Computed values

RuO2 (space group Pa-3), Pd substituting for Ru, 1 in 8 | BEEF-vdW | DOS within ~0.4 eV of EF 0.528 states/eV per atom
MgAuCu2 (space group I4/mmm, no. 139), palladium dopant on a gold site, 11.1% Pd substitution | r2SCAN+SOC | DOS within ~0.4 eV of EF 0.286 states/eV per atom
Sn7Ge2Si5 (space group Imm2, no. 44) | MS1 | DOS within ~0.4 eV of EF 0.089 states/eV per atom
Zr2Pt3Se10 (space group P-3m1, no. 164), arsenic dopant on a selenium site (site 4 of 5), 1 of 30 replaced | HSE06+D3(BJ) | DOS within ~0.4 eV of EF 0.105 states/eV per atom
Co2PdNi (space group P-6m2, no. 187), neutral antisite nickel on the palladium sublattice, supercell of 36 atoms | r2SCAN meta-GGA | DOS within ~0.4 eV of EF 1.001 states/eV per atom | spin polarization P close to the Fermi level -71.15 % | net μ_spin per cell 45.28 Bohr magnetons | maximum atom-resolved spin moment 2.071 Bohr magnetons
ordered Ba0.25Ca0.75ZnSn (space group C2/m, no. 12) | DFT (PBEsol) | DOS within ~0.4 eV of EF 0.279 states/eV per atom
ZrMo3S8 (space group Imm2), P substituting for S (site 2 of 4), 1 in 16 | DFT-LDA | DOS within ~0.4 eV of EF 0.373 states/eV per atom
ScPt12Sn3 (space group P4/mmm, no. 123), neutral vacant platinum site (site 1 of 5), supercell of 32 atoms | r2SCAN meta-GGA | DOS within ~0.4 eV of EF 0.425 states/eV per atom
HfZrSn (space group P4/nmm, no. 129), lead dopant on a tin site, 1 of 8 replaced | DFT (PBEsol) | DOS within ~0.4 eV of EF 0.775 states/eV per atom
Ag2SnGeTe4 (space group Fmm2) | HSE12s | DOS within ~0.4 eV of EF 0.063 states/eV per atom
Zr5Te6 (space group P-3m1), Mo substituting for Zr (site 2 of 4), 1 in 15 | r2SCAN+SOC | DOS within ~0.4 eV of EF 0.597 states/eV per atom
Ti2WC2 (space group R3m, no. 160), molybdenum dopant on a tungsten site, 14.3% Mo substitution | r2SCAN+SOC | DOS within ~0.4 eV of EF 0.283 states/eV per atom
Ta2IrGa3 (space group P63/mmc, no. 194), neutral vacant gallium site, supercell of 36 atoms | N12 (remark: doubtful: the average over energy may be far from the value at the Fermi level itself, and can even change the other way) | DOS within ~0.4 eV of EF 0.544 states/eV per atom
Pd3In2Sb (space group Cmcm, no. 63) | r2SCAN+SOC | DOS within ~0.4 eV of EF 0.419 states/eV per atom
Hf2TiNbSi8 (space group C222, no. 21) | r2SCAN meta-GGA | DOS within ~0.4 eV of EF 0.251 states/eV per atom
Ta9Ni2S6 (space group P-62m, no. 189), selenium dopant on a sulfur site (4-fold site), 5.56% Se substitution | r2SCAN+SOC | DOS within ~0.4 eV of EF 0.425 states/eV per atom
IrCoGa2 (space group Fm-3m, no. 225), palladium dopant on an iridium site, 1 of 8 replaced | r2SCAN meta-GGA | DOS within ~0.4 eV of EF 0.358 states/eV per atom | spin polarization P close to the Fermi level 16.58 % | maximum atom-resolved spin moment 1.116 Bohr magnetons
Hf2MoPt (space group P4/mmm, no. 123) | r2SCAN meta-GGA | DOS within ~0.4 eV of EF 0.621 states/eV per atom
IrNi3Si2 (space group Pmc21, no. 26) | DFT (PBEsol) | DOS within ~0.4 eV of EF 0.325 states/eV per atom
Ba2Zr6O13 (space group C2/m) | HISS | DOS within ~0.4 eV of EF 0.065 states/eV per atom
MgLaPdSi2 (space group I-4m2, no. 119) | HSE06 hybrid DFT | DOS within ~0.4 eV of EF 0.213 states/eV per atom
ScTaFe4 (space group F-43m, no. 216), neutral vacant tantalum site, supercell of 24 atoms | r2SCAN meta-GGA | DOS within ~0.4 eV of EF 0.694 states/eV per atom | spin polarization P close to the Fermi level -26.99 % | net μ_spin per cell 28.71 Bohr magnetons | maximum atom-resolved spin moment 2.407 Bohr magnetons
Mg2Th (space group Fd-3m), La substituting for Th, 1 in 8 | DFT (PBEsol) | DOS within ~0.4 eV of EF 0.985 states/eV per atom
Zr3Fe3NiGe2 (space group P31m, no. 157), aluminum dopant on a germanium site, 1 of 6 replaced | HISS | DOS within ~0.4 eV of EF 0.340 states/eV per atom | spin polarization P close to the Fermi level -2.71 % | net μ_spin per cell 25.98 Bohr magnetons | maximum atom-resolved spin moment 3.175 Bohr magnetons